Calculated properties

[r²SCAN+rVV10 with HSE06 band edges] Os(0001) on TiO2(101) (rutile structure): electron barrier = 0.860 eV
[HSE06+SOC] Al0.1875Ga0.8125N–In0.125Al0.375Ga0.5N heterointerface on Al0.1875Ga0.8125N(10−10): electron barrier from the first layer into the second = -0.155 eV, computed first layer's gap = 3.62 eV, computed second layer's gap = 3.36 eV
[r²SCAN+rVV10 with HSE06 band edges] dicalcium silicide (100) (Pnma)/Ca4Bi2O (001) (I4/mmm) heterojunction: valence offset (film less substrate) = -0.620 eV, conduction offset (film less substrate) = -0.867 eV
[r²SCAN+rVV10] ditungsten carbide (010) (Pbcn)/CaMg2Sb2 (0001) (P-3m1) interface (remark: this method failed a lab check: work of separation): work of separation = 2.19 J/m²
[r²SCAN+rVV10] Cr3C (001) (Pnma)/copper (111) (Fm-3m) interface, lattice match 2: work of separation = 4.18 J/m², shortest distance across = 2.35 Å, contact potential = -0.445 eV
[DFT (r2SCAN)] SrAuIn4 (space group Cmcm): net moment = 0.00 μB/atom
[r²SCAN+rVV10] monolayer MoSi2N4 on TiN(110): unrelaxed work of separation = 0.751 J/m², spacing = 2.65 Å, work function of the contact = 3.08 eV, change of vacuum level on adding the sheet = 0.330 eV
[r²SCAN with HSE06 band edges] film of tungsten disilicide on In2AsP (110) (remark: this method failed a lab check: a barrier's change between two contacts on one III–V crystal; this method failed a lab check: a barrier's change between two nitrides or other such compounds on Si or Ge): electron barrier = -0.286 eV, hole barrier = 1.04 eV
[HSE06+SOC] In0.4375Ga0.5625P–In0.5Ga0.5As0.375P0.625 heterointerface on AlP0.875Sb0.125(110): electron barrier from the first layer into the second = -0.231 eV, hole barrier from the first layer into the second = -0.340 eV, computed first layer's gap = 1.96 eV, computed second layer's gap = 1.39 eV
[r²SCAN+rVV10] indium (110) (I4/mmm)/copper diselenide (010) (Pnnm) interface: work of separation = 1.40 J/m², shortest distance across = 2.61 Å, contact potential = -1.11 eV
[r²SCAN+rVV10] CdZnTe2 (100) (P-4m2) [zincblende (110)]/magnesium heptaboride (011) (Imma) interface: work of separation = 1.28 J/m², shortest distance across = 2.10 Å, interface dipole = -0.656 eV
[r²SCAN+rVV10 with HSE06 band edges] samarium oxysulfide (01-11) (P-3m1)/titanium dioxide (100) (P42/mnm) heterojunction (remark: 4f levels left out): valence offset (film less substrate) = 1.53 eV, conduction offset (film less substrate) = 2.08 eV